Calculated properties

At the r2SCAN level, HfPd2In in P4/mmm (uniaxial strain ε = +0.75% along [100]) shows a cell volume per atom of 18 Å3/atom.

At the LDA level, AlAsO4 in C2221 (-1% biaxial strain in the (001) plane) shows a me* of 0.61 m₀.